Calculated properties

Calculations on the gas-phase protolysis Ir(cod)Cp + HCl → Ir(cod)Cl + CpH (cod: 1,5-cyclooctadiene) with r2SCAN-D4//ωB97X-D3(BJ) (remark: the same calculation in ωB97M-V missed its lab check on transition metals' reaction enthalpies) yield a heat of reaction ΔH at 298 K of 88.5 kJ mol⁻¹.
Calculations on the gas-phase reaction between RhH(PF$_{3}$)$_{4}$ and NH$_{2}$ yielding Rh(PF$_{3}$)$_{4}$ and NH$_{3}$ by abstraction with PW6B95-D3(BJ)//ωB97X-D3(BJ) (remark: the same calculation in ωB97M-V missed its lab check on transition metals' reaction enthalpies) yield a heat of reaction ΔH at 298 K of -135.2 kJ mol⁻¹.
Calculations on the gas-phase conversion of WBr5 to W(OOH)Br4 via protonolysis by H2O2 with release of HBr with ωB97M-V//ωB97X-D3(BJ) (remark: this method missed its lab check on transition metals' reaction enthalpies; strong spin-orbit coupling is left out) yield a heat of reaction ΔH at 298 K of -28.2 kJ mol⁻¹, a ΔG of reaction at 100 °C and 1 bar of -21.2 kJ mol⁻¹, a ΔG of reaction at 200 °C and 1 bar of -19.6 kJ mol⁻¹, a ΔG of reaction at 300 °C and 1 bar of -18.1 kJ mol⁻¹ and a ΔG of reaction at 400 °C and 1 bar of -16.8 kJ mol⁻¹.
With ωB97M-V//ωB97X-D3(BJ), we obtain for the gas-phase abstraction Ti(CH3)2Cp2 + NH2 → Ti(CH2)(CH3)Cp2 + NH3 (remark: this method missed its lab check on transition metals' reaction enthalpies) a heat of reaction ΔH at 298 K of -42.5 kJ mol⁻¹, a ΔG of reaction at 100 °C and 1 bar of -44.7 kJ mol⁻¹, a ΔG of reaction at 200 °C and 1 bar of -45.3 kJ mol⁻¹, a ΔG of reaction at 300 °C and 1 bar of -46.0 kJ mol⁻¹ and a ΔG of reaction at 400 °C and 1 bar of -46.6 kJ mol⁻¹.
With PW6B95-D3(BJ)//ωB97X-D3(BJ), we obtain for the gas-phase protolysis Ga(CH3)(NH2)2 + NH3 → Ga(NH2)3 + CH4 a heat of reaction ΔH at 298 K of -39.7 kJ mol⁻¹.
Calculations on gas-phase ligand exchange between SiH(OCH$_{3}$)$_{3}$ and BH$_{3}$ to form SiH$_{2}$(OCH$_{3}$)$_{2}$ and BH$_{2}$OCH$_{3}$ with PW6B95-D3(BJ)//ωB97X-D3(BJ) (remark: not checked against measurements) yield a heat of reaction ΔH at 298 K of -42.0 kJ mol⁻¹.
With PW6B95-D3(BJ)//ωB97X-D3(BJ), we obtain for MoHF$_{5}$ + H$_{2}$ → MoH$_{2}$F$_{4}$ + HF (gas-phase protonolysis) (remark: the same calculation in ωB97M-V missed its lab check on transition metals' reaction enthalpies; a species has a lower, rearranged form) a heat of reaction ΔH at 298 K of 43.5 kJ mol⁻¹.
Calculations on the gas-phase ligand exchange Cu(dmap)2 + Zn(C2H5)2 → Cu(C2H5)(dmap) + Zn(C2H5)(dmap) (dmap: 1-dimethylamino-2-propoxide) with r2SCAN-D4//ωB97X-D3(BJ) (remark: not checked against measurements) yield a heat of reaction ΔH at 298 K of 41.4 kJ mol⁻¹.
With PW6B95-D3(BJ)//ωB97X-D3(BJ), we obtain for the gas-phase ligand exchange Ir(acac)(cod) + Al(CH3)3 → Ir(CH3)(cod) + Al(acac)(CH3)2 (acac: acetylacetonate, cod: 1,5-cyclooctadiene) (remark: not checked against measurements) a heat of reaction ΔH at 298 K of -46.8 kJ mol⁻¹.
With ωB97M-V//ωB97X-D3(BJ), we obtain for the gas-phase protolysis SiH2(N(CH3)2)(NH2) + NH3 → SiH(N(CH3)2)(NH2)2 + H2 a heat of reaction ΔH at 298 K of -61.9 kJ mol⁻¹, a ΔG of reaction at 100 °C and 1 bar of -48.5 kJ mol⁻¹, a ΔG of reaction at 200 °C and 1 bar of -45.3 kJ mol⁻¹, a ΔG of reaction at 300 °C and 1 bar of -42.5 kJ mol⁻¹ and a ΔG of reaction at 400 °C and 1 bar of -40.1 kJ mol⁻¹.
With CCSD(T)//ωB97X-D3(BJ), we obtain for the gas-phase oxidative addition W(CO)5 + HF → WHF(CO)5 (remark: the same calculation in ωB97M-V missed its lab check on transition metals' reaction enthalpies; the path may end in a higher isomer of the product) a heat of reaction ΔH at 298 K of -64.6 kJ mol⁻¹.
With PW6B95-D3(BJ)//ωB97X-D3(BJ), we obtain for the gas-phase ligand exchange Cu(P(CH3)3)(acac) + AlCl3 → Cu(P(CH3)3)Cl + Al(acac)Cl2 (acac: acetylacetonate) (remark: not checked against measurements) a heat of reaction ΔH at 298 K of -185.7 kJ mol⁻¹.
With CCSD(T)//ωB97X-D3(BJ), we obtain for gas-phase ligand exchange between Ga(C$_{2}$H$_{5}$)$_{3}$ and SiCl(CH$_{3}$)$_{3}$ to form Ga(C$_{2}$H$_{5}$)$_{2}$Cl and Si(CH$_{2}$CH$_{3}$)(CH$_{3}$)$_{3}$ (remark: not checked against measurements) a heat of reaction ΔH at 298 K of -40.9 kJ mol⁻¹.
Calculations on the gas-phase ligand exchange Ru(EtCp)(dmpd) + AlCl3 → Ru(EtCp)Cl + Al(dmpd)Cl2 (dmpd: 2,4-dimethylpentadienyl) with r2SCAN-D4//ωB97X-D3(BJ) (remark: not checked against measurements) yield a heat of reaction ΔH at 298 K of 161.4 kJ mol⁻¹.
Calculations on the gas-phase protolysis Nb(OH)Cl4 + H2O → Nb(OH)2Cl3 + HCl with r2SCAN-D4//ωB97X-D3(BJ) (remark: the same calculation in ωB97M-V missed its lab check on transition metals' reaction enthalpies) yield a heat of reaction ΔH at 298 K of -4.9 kJ mol⁻¹.
With PBE0-D3(BJ)//ωB97X-D3(BJ), we obtain for gas-phase ligand exchange between InHCl$_{2}$ and AlH$_{3}$ to form InH$_{2}$Cl and AlH$_{2}$Cl (remark: not checked against measurements) a heat of reaction ΔH at 298 K of -56.0 kJ mol⁻¹.
With CCSD(T)//ωB97X-D3(BJ), we obtain for the gas-phase protolysis WCl6 + CH3C(O)OH → W(CH3C(O)O)Cl5 + HCl (remark: the same calculation in ωB97M-V missed its lab check on transition metals' reaction enthalpies) a heat of reaction ΔH at 298 K of -6.9 kJ mol⁻¹.
With ωB97M-V//ωB97X-D3(BJ), we obtain for O + SiH$_{3}$N(CH$_{3}$)$_{2}$ → OH + SiH$_{3}$N(CH$_{2}$)(CH$_{3}$) (abstraction, gas phase) a heat of reaction ΔH at 298 K of -48.5 kJ mol⁻¹, a ΔG of reaction at 100 °C and 1 bar of -61.4 kJ mol⁻¹, a ΔG of reaction at 200 °C and 1 bar of -65.1 kJ mol⁻¹, a ΔG of reaction at 300 °C and 1 bar of -69.0 kJ mol⁻¹ and a ΔG of reaction at 400 °C and 1 bar of -73.0 kJ mol⁻¹.
With PW6B95-D3(BJ)//ωB97X-D3(BJ), we obtain for the gas-phase oxidative addition of CH$_{3}$OH to CuI to form CuH(CH$_{3}$O)I (remark: the same calculation in ωB97M-V missed its lab check on transition metals' reaction enthalpies; a species has a lower, rearranged form; a species is a high-lying triplet, not what would really form) a heat of reaction ΔH at 298 K of 211.2 kJ mol⁻¹.
Calculations on SiH$_{2}$FI + HF → SiH$_{2}$F$_{2}$ + HI (gas-phase protonolysis) with r2SCAN-D4//ωB97X-D3(BJ) yield a heat of reaction ΔH at 298 K of -71.8 kJ mol⁻¹.
Calculations on Si(OCH$_{3}$)$_{4}$ + CH$_{3}$SH → Si(OCH$_{3}$)$_{3}$(SCH$_{3}$) + CH$_{3}$OH (gas-phase protonolysis) with ωB97M-V//ωB97X-D3(BJ) yield a heat of reaction ΔH at 298 K of 58.3 kJ mol⁻¹, a ΔG of reaction at 100 °C and 1 bar of 55.1 kJ mol⁻¹, a ΔG of reaction at 200 °C and 1 bar of 54.1 kJ mol⁻¹, a ΔG of reaction at 300 °C and 1 bar of 53.1 kJ mol⁻¹ and a ΔG of reaction at 400 °C and 1 bar of 52.1 kJ mol⁻¹.
With PBE0-D3(BJ)//ωB97X-D3(BJ), we obtain for the gas-phase ligand exchange Sc(N(CH3)2)3 + AlCl3 → Sc(N(CH3)2)2Cl + Al(N(CH3)2)Cl2 (remark: not checked against measurements) a heat of reaction ΔH at 298 K of -77.6 kJ mol⁻¹.
Calculations on Rh(CH$_{3}$O)$_{2}$Cl + CH$_{3}$OH → Rh(CH$_{3}$O)$_{3}$ + HCl (gas-phase protonolysis) with PW6B95-D3(BJ)//ωB97X-D3(BJ) (remark: the same calculation in ωB97M-V missed its lab check on transition metals' reaction enthalpies) yield a heat of reaction ΔH at 298 K of 59.1 kJ mol⁻¹.
With r2SCAN-D4//ωB97X-D3(BJ), we obtain for the gas-phase abstraction Si(CH3)4 + NH2 → Si(CH2)(CH3)3 + NH3 a heat of reaction ΔH at 298 K of -24.3 kJ mol⁻¹.